[PET-OMat-S (machine-learned potential)] Rh (Fm-3m): bulk modulus = 244 GPa; vs experiment: bulk modulus = 270 GPa (fcc)
[HSEsol] Mg2BeSeTe2 (Imm2, no. 44): computed smallest direct gap = 2.405 eV, median energy of the optical transitions = 6.035 eV
[PBEsol+DMFT] palladium(II) fluoride (Fm-3m, no. 225): largest lasting moment of a d shell in the paramagnet = 1.893 μB, largest instantaneous moment of a d shell = 1.921 μB
[DFT-HSE06] RhV3Ta2 (R-3m, no. 166): energy of formation = -0.36 eV/atom
[PET-OMat-S (machine-learned potential)] Fe2Co3Pt (P-3m1), +2.4% uniaxial strain along [0001], other dimensions held: energy relative to the unstrained cell = 7.242 meV/atom, uniaxial stress, positive in tension = 7.616 GPa
[TASK] InTlF2 (Amm2, no. 38): computed band gap = 3.20 eV
[DFT-r2SCAN] Au3Ta (I4/mmm, no. 139): volume = 17.2 Å³/atom
[DFT-PBEsol] ordered Sc4.5Al1.5N (P-3m1, no. 164): density of states within about 0.4 eV of the Fermi level = 0.755 states/eV per atom